DFT results

Q: What does r2SCAN give for Sr₃Ca₄Sn₃N₂ in Cmmm, No. 65?
A: The K_0 is 47 GPa.

Task: estimate the r2SCAN result for Nb4Mo5 in P-3m1.
Answer: K_0 230 GPa

Q: What does r²SCAN+U give for Zr₉VO₂₀ in P1, No. 1?
A: The K_0 is 144 GPa.

Q: What does r2SCAN give for MgNbPd₆ in P4/mmm, No. 123?
A: The K_0 is 171 GPa.